Simulation summary

| Formula | Functional | Share of {100} facets [%] | Mean work function [eV] | Mean surface stress [N/m] |
|---|---|---|---|---|
| crystalline ZrRu (B2) at Ru-richness level 0.2 | PBE (five facets) | 21.0 | 3.25 | 2.15 |